{"compound": "monoclinic F4HTl5", "space_group": "No. 12", "method": "DFT-r2SCAN", "average volume per atom [Å³ per atom]": 21.1}